Crystal & Symmetry & Case & Theory & Result \\
\hline
Zr2CrAu & P4/mmm & - & HSE06 hybrid DFT & average DOS within approximately ±0.2 eV of the Fermi level 0.517 states/eV per atom; average vF 5.717 10⁵ m/s \\
MgInMnCl6 & P312, #149 & - & DFT (PBEsol) & average DOS within approximately ±0.2 eV of the Fermi level 0.184 states/eV per atom; spin polarisation of the electronic states near the Fermi level -27.93 %; largest single-site spin moment (m_max) 4.211 μB \\
VCu & P4/mmm, #123 & - & HSE06 hybrid DFT & average DOS within approximately ±0.2 eV of the Fermi level 0.728 states/eV per atom; average vF 5.020 10⁵ m/s \\
WMoRuNi & Pmm2 & +1.6% uniaxial strain along [010] & AM05 & average DOS within approximately ±0.2 eV of the Fermi level 0.961 states/eV per atom; average vF 3.507 10⁵ m/s; energy relative to the unstrained structure 4.281 meV atom⁻¹; uniaxial stress (tension positive) 6.175 GPa \\